DFT results

When a neutral Ge interstitial in SiGe (P21/m) (under +2% of biaxial strain in the (001) plane ({110} on the underlying cubic axes), 64-atom cell, Ge-rich) is calculated with r2SCAN meta-GGA (remark: doubtful: it includes the strain energy of another functional's geometry), the formation energy is 4.26 eV.
When a neutral Zr vacancy in ZrTiNbN3 (Imm2) (30-atom cell, from the pure elements) is calculated with DFT-LDA (remark: doubtful: it includes the strain energy of another functional's geometry), the formation energy is 3.35 eV.
When a neutral P-on-Ga antisite in GaAl2PAs2 (Cm) (36-atom cell, from the pure elements) is calculated with DFT (PBEsol), the formation energy is 2.40 eV.
When V<sub>B</sub><sup>0</sup> (site 3 of 4) in AlGaB<sub>4</sub>N<sub>6</sub> (Pm) (supercell size: 24 atoms, reference: pure elements) is calculated with DFT-LDA (remark: doubtful: it includes the strain energy of another functional's geometry), the formation energy is 7.62 eV.
When V<sub>O</sub><sup>0</sup> (site 4 of 4) in hafnium titanate (HfTiO<sub>4</sub>) (P2<sub>1</sub>) (supercell size: 24 atoms, reference: pure elements) is calculated with MACE-MPA-0 (machine-learned potential), the formation energy is 4.47 eV.
We ran PBE+D3(BJ) on a neutral Te-on-W antisite (next to 6 Se) in Ta2W2Se5Te3 (P3m1) (36-atom cell, from the pure elements) and found that its formation energy is 3.43 eV.
When V<sub>Si</sub><sup>0</sup> (next to 6 Hf and 2 Si) in ZrSi2-type hafnium disilicide (30-atom supercell, Si-rich conditions) is calculated with DFT (PBEsol), the formation energy is 1.05 eV.
We ran DFT (PBE) on Mg<sub>Ge</sub><sup>0</sup> in Mg<sub>2</sub>GeSiO<sub>6</sub> (R3) (supercell size: 40 atoms, reference: pure elements) (remark: doubtful: it includes the strain energy of another functional's geometry) and found that its formation energy is 2.47 eV.
We ran DFT (PBE) on a neutral O vacancy (site 1 of 3) in theta-Al2O3 (C2/m) (30-atom cell, Al-rich) (remark: doubtful: it includes the strain energy of another functional's geometry) and found that its formation energy is 1.42 eV.
When Sn<sub>Bi</sub><sup>0</sup> in SnBiSbTe<sub>4</sub> (R3m) (supercell size: 28 atoms, reference: pure elements) is calculated with DFT-LDA (remark: doubtful: it includes the strain energy of another functional's geometry), the formation energy is 0.14 eV.
We ran PET-OMat-S (machine-learned potential) on a neutral C vacancy (site 1 of 3) in Hf2Mo2C3 (R3m) (28-atom cell, from the pure elements) and found that its formation energy is 1.70 eV.
We ran SevenNet-l3i5 (machine-learned potential) on V<sub>O</sub><sup>0</sup> in a sheet of lead(II) oxide (PbO) (36-atom supercell, O-rich conditions) and found that its formation energy is 2.85 eV.